| formula | case | method | remark | dissociation energy at 0 K [eV] |
|---|---|---|---|---|
| gas-phase fragmentation of MoOBr$_{2}$⁺ to O⁺ and neutral MoBr$_{2}$ | - | ωB97M-V//ωB97X-D3(BJ) | not checked against measurements | 11.14 |
| gas-phase dissociation WF5(OiPr)⁻ → WF5 + OiPr⁻ | - | ωB97M-V//ωB97X-D3(BJ) | not checked against measurements | 4.68 |
| gas-phase dissociation HfH(NMe2)⁻ → HfH⁻ + NMe2 | - | ωB97M-V//ωB97X-D3(BJ) | not checked against measurements | 3.94 |
| gas-phase fragmentation of the OsCl$_{4}$⁻ anion to OsCl$_{3}$⁻ and atomic chlorine | - | ωB97M-V//ωB97X-D3(BJ) | not checked against measurements | 3.81 |
| gas-phase dissociation ZnCpMe⁻ (rearranged) → ZnMe⁻ + Cp | - | ωB97M-V//ωB97X-D3(BJ) | not checked against measurements; the ion is at best metastable | 2.03 |
| gas-phase dissociation SiF3(Me-amd)⁺ → SiF3⁺ + Me-amd | Me-amd: N,N'-dimethylacetamidinato | ωB97M-V//ωB97X-D3(BJ) | not checked against measurements | 5.30 |
| the gas-phase dissociation Ir(CO)(NO)⁺ → Ir(CO) + NO⁺ | - | ωB97M-V//ωB97X-D3(BJ) | not checked against measurements; unsure, as CCSD(T) disagrees; the double hybrid and the other functionals disagree | 3.00 |
| gas-phase fragmentation of the PbOF⁻ anion to PbF⁻ and atomic oxygen | - | ωB97M-V//ωB97X-D3(BJ) | not checked against measurements | 4.52 |